Simulation summary

* Hg0.375Cd0.625S/Hg0.0625Cd0.375Mg0.5625S heterojunction (substrate: Hg0.375Cd0.625S(001)): HSE06 with spin–orbit coupling barrier height for electrons going from Hg0.375Cd0.625S to Hg0.0625Cd0.375Mg0.5625S 1.04 eV, barrier height for holes going from Hg0.375Cd0.625S to Hg0.0625Cd0.375Mg0.5625S 0.552 eV, theoretical bandgap of Hg0.375Cd0.625S 1.37 eV, theoretical bandgap of Hg0.0625Cd0.375Mg0.5625S 2.96 eV
* BaMg2P2(0001) [P-3m1]/CaCN2(01-12) [R-3m] heterostructure: r²SCAN+rVV10 with HSE06 band edges barrier height for holes going from BaMg2P2 to CaCN2 2.04 eV, barrier height for electrons going from CaCN2 to BaMg2P2 -1.06 eV
* CuGaS2(103) [I-42d] covered by Nb5Se4(100) [I4/m]: r²SCAN+rVV10 shortest film–substrate distance 2.38 angstrom, interface dipole Δ -1.52 eV
* Sc5Si3(0001) [P63/mcm] covered by TaO2(100) [P42/mnm]: r²SCAN+rVV10 ideal work of separation 2.12 J/m^2, shortest film–substrate distance 1.81 angstrom, junction contact potential 1.68 eV
* C2/m Al2O3(100) on P42/mnm TiO2(100): r²SCAN+rVV10 ideal work of separation 0.812 J/m^2, shortest film–substrate distance 1.85 angstrom, interface dipole Δ -0.527 eV
* F-43m NbFeSb(110) on I-42d CuGaS2(110): r²SCAN+rVV10 with HSE06 band edges barrier height for holes going from NbFeSb to CuGaS2 0.198 eV, barrier height for electrons going from CuGaS2 to NbFeSb -0.729 eV
* Fm-3m CeO2(110) on Pnma Sb2S3(100): r²SCAN+rVV10 ideal work of separation 0.445 J/m^2, shortest film–substrate distance 2.27 angstrom, interface dipole Δ -1.39 eV
* Li3TaO4(001) [C2/c] covered by Ni3P(100) [I-4]: r²SCAN+rVV10 (remark: this method failed a lab check: work of separation) ideal work of separation 1.30 J/m^2
* Si2N2O(010) [Cmc21]/SiO2(101) [P41212] heterostructure: r²SCAN+rVV10 with HSE06 band edges barrier height for holes going from Si2N2O to SiO2 1.66 eV, barrier height for electrons going from SiO2 to Si2N2O 0.756 eV
* Ta2O5(111) (B-type pentoxide type) covered by Ga(010): r²SCAN+rVV10 interfacial spacing d 1.73 angstrom
* W5Si3(110) [I4/mcm] covered by Pt2Ge(10-10) [P-62m]: r²SCAN+rVV10 ideal work of separation 4.24 J/m^2, shortest film–substrate distance 2.34 angstrom, junction contact potential 0.435 eV
* GaAs0.5P0.5/AlAs0.375P0.625 heterojunction (substrate: GaAs0.5P0.5(001)): HSE06 with spin–orbit coupling barrier height for electrons going from GaAs0.5P0.5 to AlAs0.375P0.625 -0.573 eV, barrier height for holes going from GaAs0.5P0.5 to AlAs0.375P0.625 0.640 eV, theoretical bandgap of GaAs0.5P0.5 2.00 eV, theoretical bandgap of AlAs0.375P0.625 2.07 eV
* SnO2(100) [P42/mnm] covered by CaO(100) [Fm-3m]: r²SCAN+rVV10 ideal work of separation 0.525 J/m^2, shortest film–substrate distance 2.61 angstrom, interface dipole Δ -1.54 eV
* Imma SiB3(110) on R-3m KLaO2(0001): r²SCAN+rVV10 ideal work of separation 0.235 J/m^2, shortest film–substrate distance 3.02 angstrom, interface dipole Δ 2.00 eV
* vertical InOCl/MgAl2S4 heterostructure of monolayers: r²SCAN+rVV10 with HSE06 band edges barrier height for electrons going from MgAl2S4 to InOCl -1.58 eV
* In0.5625Ga0.4375As/In0.5625Al0.4375As0.625P0.375 heterojunction (substrate: AlP0.3125Sb0.6875(001)): HSE06 with spin–orbit coupling barrier height for electrons going from In0.5625Ga0.4375As to In0.5625Al0.4375As0.625P0.375 0.624 eV, barrier height for holes going from In0.5625Ga0.4375As to In0.5625Al0.4375As0.625P0.375 0.324 eV, theoretical bandgap of In0.5625Ga0.4375As 0.508 eV, theoretical bandgap of In0.5625Al0.4375As0.625P0.375 1.46 eV